Calculated properties

Na3Ti2VTe6 (No. 12)
functional: r²SCAN+rVV10
absolute difference between majority- and minority-spin VBM energies: 0.06 eV
opposite-spin CBM relative to the overall CBM: 0.25 eV

La4SnBiN (Cmcm)
functional: r²SCAN+rVV10
net spin moment: 0.19 μB per atom

Ba2Cr2Ti4O13 (No. 12)
functional: r²SCAN+U
calculated minimum direct band gap: 2.47 eV

Rb3Ag2UCl9 (No. 12)
functional: r²SCAN+U
energy above hull (E_hull): 29 meV/atom
calculated density: 3.74 g/cm^3

Ta2Cr3B4 (No. 14)
functional: DFT (r2SCAN)
ε1 at 633 nm: 1.2
ε2 at 633 nm: 20

RbCl2F8 (No. 12)
functional: DFT (r2SCAN)
average Bader charge of Rb: 0.95 e
average Bader charge of Cl: 1.43 e
average Bader charge of F: -0.48 e

Hf6MnZn5 (Immm)
functional: DFT (r2SCAN)
minimum Hf–Mn interatomic distance: 2.74 angstrom
minimum Hf–Zn interatomic distance: 2.79 angstrom

Cu3SeCl2 (Cc)
functional: DFT (r2SCAN)
copper 3d occupation number per atom: 9.7
mean energy of the filled copper 3d states measured from the Fermi level: -1.73 eV
selenium 4p occupation number per atom: 4.9
mean energy of the filled selenium 4p states measured from the Fermi level: -3.18 eV
chlorine 3p occupation number per atom: 5.6
mean energy of the filled chlorine 3p states measured from the Fermi level: -5.22 eV

Ti2Ru4Ga3 (P-3m1)
functional: DFT (r2SCAN)
average volume per atom: 14.1 Å³/atom

Rb2HoYO4 (No. 164)
functional: DFT (r2SCAN)
ab-plane hole mass: 2.5 m_0
hole effective mass along the c axis: 40 m_0

LuCu6O8Br (No. 225)
functional: DFT (r2SCAN)
Vzz at the O nucleus: -11.4 ×10²¹ V/m²
EFG asymmetry parameter η at the O site: 0.29
absolute value of the nuclear quadrupole coupling constant of oxygen: 7.08 MHz
max. NQR freq. (O): 2.09 MHz

C10H24Cl3CuN (No. 2)
functional: r²SCAN+rVV10
average volume of nitrogen atoms by Bader partitioning: 8.4 Å3
average volume of hydrogen atoms by Bader partitioning: 6.3 Å3
average volume of copper atoms by Bader partitioning: 13.3 Å3
average volume of carbon atoms by Bader partitioning: 8.7 Å3
average volume of chlorine atoms by Bader partitioning: 30.2 Å3